Simulation summary

When aqueous Si-Ge scission with HF₂⁻ as the etching species (SiH₂F-GeH₃ cluster for SiGe) (1 M etchant, 3 more waters treated explicitly, associative channel) is calculated with DLPNO-CCSD(T)/CBS//B3LYP-D4 plus ωB97M-V/SMD solvation (remark: this method missed its lab check; the change with temperature is unreliable; ωB97M-V's barriers for Ge and SiGe are far above those from measured etch rates), the log10 of the Eyring rate constant per bond (s⁻¹) at 80 °C and 1 M etchant is 4.4.